Calculated properties

Ag2 K1 S4 Sb1 in #23 by r2SCAN meta-GGA -> net spin moment 0.0 μB/atom